First-principles data

Crystal; Symmetry; Functional; Density ρ [g/cm³]; Formation energy with respect to competing phases [meV/atom]; Cohesive energy of the solid [eV atom⁻¹]; expt.
hexagonal LiZnSb; P63mc; r2SCAN; 5.31; -45; 2.32; density = 5.222 g/cm³ (GaGeLi type)
LiZnP (lithium zinc phosphide); P6_3mc, #186; r2SCAN; 3.82; 42; 2.76; -
Ca2SbCl; R-3m, #166; r2SCAN+rVV10; 3.35; 129; 3.87; -
Cs2KYI6; Fm-3m; r2SCAN+rVV10; 3.92; 43; 3.25; -